Calculated properties

According to DFT (LDA), the (100) surface of Na3VO4 [I-42m] (12.5 Å film) has a CBM depth below vacuum of 3.30 eV.
According to PBE+D3(BJ), a 2D slab of trigonal MoSSe [P-3m1] (2 layers) has an average nearest-neighbor distance of 2.446 Å, an out-of-plane distance between the outermost atoms of 9.540 Å and an average interlayer distance d of 6.354 Å.
At the DFT-PBEsol level, Ca2TeSe [P4/mmm] shows a bulk modulus B_0 of 45 GPa.
At the DFT-PBEsol level, the (110) face of tetragonal Mn2CoNi [P4/mmm] (4.0 Å film) (remark: doubtful) shows an electronic density of states near the Fermi level (within about 0.2 eV) of 1.219 states/eV per atom and a spin polarization near E_F of 25.33 %.
At the SCAN level, a neutral interstitial lithium atom in tetragonal CGeSi14 [P-4m2] (32-atom cell, from the pure elements) (remark: doubtful: it includes the strain energy of another functional's geometry) shows a formation enthalpy of 0.31 eV.
According to DFT (LDA), a bismuth substitutional on germanium in tetragonal Si2CGe [P-4m2] (12.5% Bi) has an electronic density of states near the Fermi level (within about 0.4 eV) of 0.155 states/eV per atom.
According to DFT-PBEsol, a (110)-oriented slab of HgMgS2 (about 11 Å thick ({100} on the underlying cubic axes), with Pb for the outermost Hg) has an electron work function of 3.78 eV.
According to DFT-PBEsol, orthorhombic LiMnO2 [Fddd] has a lattice parameter a of 7.895 Å, a lattice parameter b of 7.957 Å and a c of 9.173 Å.